| formula | symmetry | case | theory | remark | result |
|---|---|---|---|---|---|
| ScPb2NbO6 | Pmm2 | +1.5% uniaxial strain along [010], other dimensions held | MACE-MPA-0+D3(BJ) (machine-learned potential) | - | ΔE vs. the undeformed cell 2.082 meV atom⁻¹; uniaxial stress (tension positive) 3.092 GPa |
| In3GaSe4 | P3m1, trigonal | - | PET-OMat-S+D3(BJ) (machine-learned potential) | without LO-TO splitting | top zone-centre optical mode 253 cm^-1 |